DFT results

band alignment (HSE06, as a correction to r2SCAN+rVV10) run on aluminum vanadium oxide AlVO3 (R-3), (01-12) face finished: barrier height min(Φe, Φh) from CdTe at the HSE06 level = -0.24 eV, HSE06 valence band offset (hole barrier) from CdTe at the most stable surface = -0.24 eV, electron injection barrier from CdTe at the most stable face (HSE06) = 1.05 eV
band alignment (HSE06, as a correction to r2SCAN+rVV10) run on TiGeO3 (R-3), (0001) surface finished: barrier height min(Φe, Φh) from CdTe at the HSE06 level = -0.05 eV, HSE06 valence band offset (hole barrier) from CdTe at the most stable surface = -0.05 eV, electron injection barrier from CdTe at the most stable face (HSE06) = 0.51 eV
band alignment (HSE06, as a correction to r2SCAN+rVV10) run on YZnAsO (P4/nmm), (102) surface finished: barrier height min(Φe, Φh) from CdTe at the HSE06 level = -1.37 eV, HSE06 valence band offset (hole barrier) from CdTe at the most stable surface = -1.37 eV, electron injection barrier from CdTe at the most stable face (HSE06) = 1.61 eV
band alignment (HSE06, as a correction to r2SCAN+rVV10) run on (11-20) Al4 As4 Se1 Zn1 surface (R3m) finished: barrier height min(Φe, Φh) from CdTe at the HSE06 level = -0.02 eV, HSE06 valence band offset (hole barrier) from CdTe at the most stable surface = -0.02 eV, electron injection barrier from CdTe at the most stable face (HSE06) = 0.57 eV
band alignment (HSE06, as a correction to r2SCAN+rVV10) run on (1 1 0) As1 Mg1 P1 Si1 surface (I212121) finished: barrier height min(Φe, Φh) from CdTe at the HSE06 level = -0.05 eV, HSE06 valence band offset (hole barrier) from CdTe at the most stable surface = -0.05 eV, electron injection barrier from CdTe at the most stable face (HSE06) = 0.33 eV
band alignment (HSE06, as a correction to r2SCAN+rVV10) run on calcium zinc oxide Ca4ZnO5 (I4), (1 3 0) face finished: barrier height min(Φe, Φh) from CdTe at the HSE06 level = -0.61 eV, HSE06 valence band offset (hole barrier) from CdTe at the most stable surface = -0.61 eV, electron injection barrier from CdTe at the most stable face (HSE06) = 3.98 eV
band alignment (HSE06, as a correction to r2SCAN+rVV10) run on (1 1 0) O4 Pd1 Se1 surface (C2/c) finished: barrier height min(Φe, Φh) from CdTe at the HSE06 level = -0.50 eV, HSE06 valence band offset (hole barrier) from CdTe at the most stable surface = 2.08 eV, electron injection barrier from CdTe at the most stable face (HSE06) = -0.50 eV
band alignment (HSE06, as a correction to r2SCAN+rVV10) run on (0 0 1) Ca1 O4 Se1 surface (I41/a) finished: barrier height min(Φe, Φh) from CdTe at the HSE06 level = 0.49 eV, HSE06 valence band offset (hole barrier) from CdTe at the most stable surface = 3.28 eV, electron injection barrier from CdTe at the most stable face (HSE06) = 0.49 eV
band alignment (HSE06, as a correction to r2SCAN+rVV10) run on indium aluminum oxide InAlO3 (P63/mmc), (10-10) face finished: barrier height min(Φe, Φh) from CdTe at the HSE06 level = 1.22 eV, HSE06 valence band offset (hole barrier) from CdTe at the most stable surface = 1.22 eV, electron injection barrier from CdTe at the most stable face (HSE06) = 1.32 eV